Simulation summary

1. Ag2BaSiS2Te2 (space group C2, no. 5): r2SCAN-L hole mass (harmonic mean over directions) 0.507 m_e
2. HfCu2Se3 (space group P21/m, no. 11), atomically thin sheet, layer count 1: vdW-DF-C09 hole mass (harmonic mean over directions) 0.560 m_e
3. Al4InPSb4 (space group I-4, no. 82): WC hole mass (harmonic mean over directions) 0.196 m_e
4. In2S3 (space group Cm, no. 8): r2SCAN+D3(BJ) hole mass (harmonic mean over directions) 0.806 m_e
5. ordered GeSe0.75Te0.25 (space group P21/m, no. 11): mBEEF hole mass (harmonic mean over directions) 0.505 m_e
6. CdPb3Ta4O14 (space group R-3m): r2SCAN hole mass (harmonic mean over directions) 1.726 m_e, energy of mixing from Pb2Ta2O7 and Cd2Ta2O7 in the Fd-3m structure -27.46 meV/atom
7. SrI2 (space group R-3m, no. 166), atomically thin sheet, 2-layer stack: rVV10 hole mass (harmonic mean over directions) 2.425 m_e
8. Al2LiNaSe4 (space group I-4, no. 82): PBEsol hole mass (harmonic mean over directions) 0.614 m_e, shear modulus (Hill average) 11.53 GPa, Young's modulus (Hill average) 31.08 GPa, highest zone-centre vibration of the computed cell 372.8 cm⁻¹, Poisson's ratio (Hill average) 0.347, longitudinal speed of sound in a polycrystal 3.829 km/s
9. PbZrCaSrO6 (space group R3, no. 146): r2SCAN (remark: doubtful) hole mass (harmonic mean over directions) 1.974 m_e, energy of mixing from Ca2ZrPbO6 and Sr2ZrPbO6 in the R3 structure 10.80 meV/atom
10. Ag2SrTeS (space group Cmcm, no. 63): LDA hole mass (harmonic mean over directions) 0.192 m_e
11. SnTiHfS6 (space group Cm, no. 8), atomically thin sheet, 2-layer stack: r2SCAN hole mass (harmonic mean over directions) 0.444 m_e
12. NdBr3 (space group Cmcm, no. 63), atomically thin sheet, 2-layer stack: rVV10 hole mass (harmonic mean over directions) 1.186 m_e, largest spin moment on one atom 3.047 μB
13. NbTa3Ag4O12 (space group Im-3m, no. 229): PBEsol hole mass (harmonic mean over directions) 1.655 m_e, shear modulus (Hill average) 89.35 GPa, Young's modulus (Hill average) 235.9 GPa, highest zone-centre vibration of the computed cell 915.3 cm⁻¹, Poisson's ratio (Hill average) 0.320, longitudinal speed of sound in a polycrystal 6.311 km/s
14. HfSnS4 (space group C2/c): LDA hole mass (harmonic mean over directions) 0.977 m_e
15. Hg2SiGeO6 (space group R-3, no. 148): PBEsol hole mass (harmonic mean over directions) 2.073 m_e, shear modulus (Hill average) 101.5 GPa, Young's modulus (Hill average) 262.4 GPa, highest zone-centre vibration of the computed cell 717.6 cm⁻¹, median energy of the optical transitions 7.790 eV, energy of mixing from HgGeO3 and HgSiO3 in the R-3c structure -0.731 meV/atom
16. CuSO4 (space group P21/m): r2SCAN+D4 (remark: not the ground state; doubtful) hole mass (harmonic mean over directions) 2.962 m_e
17. BeCdSn2P4 (space group I-4): HSE06 hole mass (harmonic mean over directions) 0.225 m_e
18. RhCsSe2 (space group P-3m1, no. 164): r2SCAN hole mass (harmonic mean over directions) 1.238 m_e
19. PbLaCsF6 (space group P321, no. 150): r2SCAN (remark: doubtful) hole mass (harmonic mean over directions) 4.130 m_e
20. Sr5N2Se2 (space group C2/m, no. 12): r2SCAN+D4 hole mass (harmonic mean over directions) 1.614 m_e
21. Te2As2S (space group R-3m, no. 166), atomically thin sheet, 3-layer stack: HSE06+D3 (remark: doubtful) hole mass (harmonic mean over directions) 0.321 m_e
22. Sn2PbK2Se4 (space group C2/m, no. 12): PBEsol (remark: doubtful) hole mass (harmonic mean over directions) 0.260 m_e
23. Sc2AsPO6 (space group R3m): SOGGA11 (remark: doubtful) hole mass (harmonic mean over directions) 7.342 m_e
24. B5P2AsSb2 (space group Imm2, no. 44): OFR2 hole mass (harmonic mean over directions) 0.238 m_e
25. LiNbO3-type MgTiO3 (space group R3c): PBEsol hole mass (harmonic mean over directions) 1.872 m_e, shear modulus (Hill average) 84.05 GPa, Young's modulus (Hill average) 216.6 GPa, elastic constant C11 318.5 GPa, elastic constant C12 128.3 GPa
26. GaAl3P2Sb2 (space group Cm): r2SCAN (remark: doubtful) hole mass (harmonic mean over directions) 0.232 m_e
27. WMoTl2BaO8 (space group R3m, no. 160): r2SCAN hole mass (harmonic mean over directions) 1.172 m_e
28. Bi2Ca3NaH (space group Immm, no. 71): r2SCAN hole mass (harmonic mean over directions) 0.387 m_e
29. PtKRbTe2 (space group Imm2, no. 44): r2SCAN+rVV10 (remark: doubtful) hole mass (harmonic mean over directions) 1.566 m_e
30. MgBrAt (space group C2/m, no. 12), atomically thin sheet, layer count 1: optPBE-vdW (remark: doubtful) hole mass (harmonic mean over directions) 0.424 m_e
31. Cd2Rb2OSe2 (space group C2/m, no. 12): PBEsol hole mass (harmonic mean over directions) 0.537 m_e, shear modulus (Hill average) 13.90 GPa, Young's modulus (Hill average) 35.34 GPa, Poisson's ratio (Hill average) 0.272, longitudinal speed of sound in a polycrystal 2.945 km/s
32. MgKRbH4 (space group I4mm, no. 107): r2SCAN (remark: doubtful) hole mass (harmonic mean over directions) 1.560 m_e